{"compound": "methylated amorphous SiO2 as a model for SiOCH, with 2.8 Si–CH3 nm⁻² and 1.4 OH nm⁻²", "system": "(1-ethyl-1,4-cyclohexadiene)(ethylbenzene)ruthenium adsorbed on a full inhibitor layer of bis(dimethylamino)dimethylsilane (bound by SiMe2(NMe2)2 + H* → SiC4H12N* + C2H7N; 0.7 per nm²), 1.45 nm² of surface per supercell", "method": "transition-state theory on optB88-vdW//r2SCAN+rVV10", "remark": "not checked against measurements; one patch of a glass that a learned potential made; the slab may have a lower form; with estimated vibrations", "log10 of the rate constant of molecular desorption in s⁻¹ (150 °C)": 8.8, "log10 of the rate constant of molecular desorption in s⁻¹ (250 °C)": 10.8, "log10 of the rate constant of molecular desorption in s⁻¹ (350 °C)": 12.1}
{"compound": "β-Si3N4(0001) with 6.0 OH and 6.0 NH per nm², carrying the product of Mo(CO)6 → Mo(CO)5* + CO", "system": "H2 adsorbed, 1.50 nm² cell", "method": "transition-state theory on HSE06-D3(BJ)//r2SCAN+rVV10", "remark": "not checked against measurements; the slab has a lower form", "log10 of the rate constant of molecular desorption in s⁻¹ (350 °C)": 13.0, "log10 of the rate constant of molecular desorption in s⁻¹ (450 °C)": 13.0}